First-principles data

According to r2SCAN meta-GGA, W4CrNb5 (space group No. 8) has an avg. distance from Cr to its 8 NNs of 2.742 Å and an avg. distance from Nb to its 8 NNs of 2.788 Å.